First-principles data

Compound & Symmetry & Case & Method & Remark & Result \\
\hline
CaCu2Al & R-3m, no. 166 & - & SevenNet-l3i5 (machine-learned potential) & - & c44 17.00 GPa; Voigt-Reuss-Hill Poisson ratio ν_VRH 0.296; polycrystalline longitudinal sound velocity 4.755 km/s; aggregate shear-wave velocity VS 2.558 km/s; θD from the mean sound velocity 315.3 K \\
Nb3Pt4 & I4/mmm, no. 139 & - & PET-OMAD-S (machine-learned potential) & - & c44 103.2 GPa; Voigt-Reuss-Hill Poisson ratio ν_VRH 0.379 \\
Ru2NiSnSi2 & P4/mmm, no. 123 & in the Ru2NiGeSi2 lattice & SevenNet-l3i5 (machine-learned potential) & doubtful: a control may not isolate what it is meant to, or may not be quite as described & c44 62.88 GPa \\
TlAgMnSnCl6 & R3, no. 146 & - & MACE-MPA-0 (machine-learned potential) & - & c44 6.25 GPa; Voigt-Reuss-Hill Poisson ratio ν_VRH 0.385; polycrystalline longitudinal sound velocity 3.066 km/s; aggregate shear-wave velocity VS 1.325 km/s; θD from the mean sound velocity 147.2 K \\
Mg3LiCu2 & P4/mmm, no. 123 & - & PET-OMat-S (machine-learned potential) & - & c44 45.93 GPa; Voigt-Reuss-Hill Poisson ratio ν_VRH 0.239; polycrystalline longitudinal sound velocity 4.817 km/s; aggregate shear-wave velocity VS 2.819 km/s; θD from the mean sound velocity 363.2 K \\
InSnPS6 & R3, no. 146 & - & MACE-MPA-0 (machine-learned potential) & - & c44 15.43 GPa; Voigt-Reuss-Hill Poisson ratio ν_VRH 0.314; polycrystalline longitudinal sound velocity 4.404 km/s; aggregate shear-wave velocity VS 2.295 km/s; θD from the mean sound velocity 276.0 K \\
LiLa2CuO2S2 & P-4m2, no. 115 & - & SevenNet-l3i5 (machine-learned potential) & - & c44 32.08 GPa; Voigt-Reuss-Hill Poisson ratio ν_VRH 0.298; polycrystalline longitudinal sound velocity 4.838 km/s; aggregate shear-wave velocity VS 2.594 km/s; θD from the mean sound velocity 334.0 K \\
Y3Pt2AuIn3 & P-62m & - & SevenNet-l3i5 (machine-learned potential) & - & c44 27.55 GPa; Voigt-Reuss-Hill Poisson ratio ν_VRH 0.384; polycrystalline longitudinal sound velocity 3.491 km/s; aggregate shear-wave velocity VS 1.513 km/s; θD from the mean sound velocity 180.3 K \\